Calculated properties

Pd₂YSi₂, thin (100)-oriented layer, ca. 8 Å thick / v2-sregTM / WF 4.37 eV
(101̄0)-oriented Ni₂BaSi surface (P6₃/mmc), t_film = 13.9 Å / PBEsol / WF 3.04 eV
AlNiPt₂Co₂, thin (110)-oriented layer, approximately 8 Å thick, with Cu on the outermost Al sites / r²SCAN / WF 5.02 eV
(110)-oriented orthorhombic Mo₂C surface, t_film = 7.4 Å / PBEsol / WF 3.83 eV [experiment: Mo2C (phase not stated): work function = 4.74 eV]
(101̄1)-oriented AgPt surface (P3̄m1), t_film = 9.3 Å / HSE06 / WF 4.50 eV
V2MoAu (P4/mmm), (110) surface, 4.4 Å film / HSE06 / WF 4.36 eV
Rh2Co5Ni (R3m), (11-20) surface, 5.1 Å film / PBEsol / WF 4.56 eV
(100)-oriented ordered Zr₀.₅Ti₀.₅Si₂ surface (Pmma), t_film = 10.8 Å / HSE06 / WF 4.40 eV
IrMn₂, thin (010)-oriented layer, approximately 7 Å thick, with Pt on the outermost Ir sites / HSE06 (remark: doubtful) / WF 4.03 eV
(001)-oriented Sn₂Co₄ScGe₄ surface (I4̄2m), t_film = 12.4 Å / HSEsol / WF 4.82 eV
Pt₂B, thin (010)-oriented layer, approximately 8 Å thick, with Ni on the outermost Pt sites / LDA / WF 5.04 eV
(110)-oriented ZnCr₄V₅ surface (P4/mmm), t_film = 4.1 Å / r²SCAN / WF 4.66 eV
(101)-oriented InPt₂Sc₂ surface (P4/mbm), t_film = 12.1 Å / r²SCAN / WF 3.50 eV
(001)-oriented Au₆RuHf₂ surface (C2/m), t_film = 12.4 Å / HSE12s / WF 4.50 eV
(110)-oriented ordered Ba₀.₅Ca₀.₅ surface (P4/nmm), t_film = 9.9 Å / r2SCAN+SOC / WF 2.46 eV
(110)-oriented InFeTi₂ surface (P4/mmm), t_film = 4.1 Å / PBEsol / WF 4.33 eV
(001)-oriented AlW surface (Fd3̄m), t_film = 10.9 Å / PBEsol / WF 4.13 eV
(001)-oriented AlW₅Ta₆ surface (Immm), t_film = 13.6 Å / r2SCAN+rVV10 / WF 5.12 eV
Fe2NiGa (F-43m), (110) surface, 4.0 Å film / r²SCAN / WF 4.78 eV
(100)-oriented Al₃Ru₄W surface (I4/mmm), t_film = 6.4 Å / r²SCAN / WF 4.89 eV
Ta₂HfSe₆ (C2/m), 2D sheet, 1 ML / rVV10 / WF 4.99 eV
ZnAgAu₂, thin (110)-oriented layer, approximately 10 Å thick, with In on the outermost Ag sites / HSE06 / WF 4.53 eV
ScVB4, (11-20) film, about 8 Å thick, with Ti for the outermost Sc / MS1 / WF 4.98 eV
(100)-oriented Sc₄SiPS₂ surface (I4̄m2), t_film = 13.1 Å / PBEsol / WF 3.69 eV
(112̄0)-oriented Sc₂SbTe surface (P6₃/mmc), t_film = 10.2 Å / PBEsol / WF 3.86 eV
SnInAu₂, thin (112̄0)-oriented layer, around 8 Å in thickness, indices relative to the ordered structure's axes, outermost In exchanged for Ag / LDA / WF 4.71 eV
(100)-oriented Sc₂SbSe surface (Pnma), t_film = 13.5 Å / PBEsol / WF 4.15 eV
(001)-oriented Rh₈Ir surface (I4/mmm), t_film = 7.6 Å / LDA / WF 5.33 eV
AgCu3 (R-3m), (11-20) surface, 6.6 Å film / AM05 / WF 4.15 eV
(112̄0)-oriented PdCo₄ surface (R3̄m), t_film = 6.3 Å / r²SCAN / WF 4.50 eV
Mg3RhAg2, (101) film, about 9 Å thick (on the ordered crystal's own axes), with Au for the outermost Ag / HSE06 / WF 3.97 eV
(101̄1)-oriented CoIr surface (P3̄m1), t_film = 8.8 Å / r²SCAN (remark: doubtful) / WF 4.68 eV